Computed values

Q: What does r2SCAN give for the Hf$_{2}$Sn (21$\bar{3}$0) surface (P6$_{3}$/mmc)?
A: The work function is 4.0 eV.

Task: estimate the r2SCAN+rVV10 result for the PtRuTe$_{4}$ (010) surface (P2$_{1}$/c).
Answer: surface energy 0.6 J/m2

Task: estimate the r2SCAN+rVV10 result for Ga(OH)$_{2}$Cl (P2$_{1}$/c).
Answer: depth of the self-trapped hole's level 2.97 eV and hole self-trapping energy 1.15 eV

Task: estimate the r2SCAN result for Ti$_{2}$VN$_{3}$ (Immm).
Answer: largest atomic moment 1.35 μB, magnetisation 0.00 T, size of the spin polarisation at Fermi level 0.00 % and lead of parallel spins over the best other order -56 meV per magnetic atom

Task: estimate the r2SCAN+rVV10 result for Ti$_{2}$SbTe$_{2}$ (P6$_{3}$/mmc).
Answer: net magnetic moment 0.0 μB/atom

Task: estimate the r2SCAN result for BeZn$_{2}$Si$_{3}$As$_{6}$ (I$\bar{4}$2d).
Answer: electronic permittivity by r2SCAN 10.52

Q: What does r2SCAN give for Cu$_{2}$MgGeO$_{4}$ (C2/m)?
A: The formation energy is -1.6 eV/atom.

Q: What does r2SCAN give for the (11-22) surface of HfCo2 (P63/mmc)?
A: The surface energy is 2.5 J/m2.

Q: What does r2SCAN+U give for Ni$_{4}$GeO$_{6}$ (Pmma)?
A: The density is 6.17 g/cm³ and the energy above competing phases is 48 meV/atom.

Task: estimate the r2SCAN result for LaPt$_{4}$Hg (F$\bar{4}$3m).
Answer: density 16.37 g/cm³, energy above competing phases -77 meV/atom, cohesive energy 5.38 eV/atom and states at Fermi level 0.29 per eV per atom

Q: What does r2SCANh give for Mg$_{3}$SeS$_{2}$ (Cc)?
A: The volume is 24 Å³/atom.

Task: estimate the r2SCAN+rVV10 result for NaMg$_{2}$AlTe$_{4}$ (Pc).
Answer: net magnetic moment 0.0 μB/atom